1. Ag2TcI6 [R-3], neutral lithium interstitial, 36-atom cell: r2SCAN+rVV10 largest host-atom relaxation distance 0.240 angstrom
2. ordered In0.125Al0.875P0.625As0.375 [Cm], neutral copper interstitial, 32-atom cell: r2SCAN largest host-atom relaxation distance 0.080 angstrom
3. AgCu4Zn8 [C2/m], neutral hydrogen interstitial, 26-atom cell: r2SCAN largest host-atom relaxation distance 0.281 angstrom
4. La2Pt2Pd4B [I4/mmm], neutral La interstitial, 36-atom cell: r2SCAN largest host-atom relaxation distance 2.138 angstrom
5. Pd2AgSn [P4/mmm], neutral helium interstitial, 32-atom cell: r2SCAN largest host-atom relaxation distance 0.242 angstrom
6. Rb5RhSeO2 [P4/mmm], neutral rubidium monovacancy (13-fold site), 36-atom cell: r2SCAN largest host-atom relaxation distance 0.713 angstrom
7. MgSc2RuC [P4/mmm], neutral interstitial magnesium, 30-atom cell: r2SCAN largest host-atom relaxation distance 0.511 angstrom
8. SrVNiAs2 [I-4m2], neutral hydrogen interstitial, 25-atom cell: r2SCAN largest host-atom relaxation distance 0.179 angstrom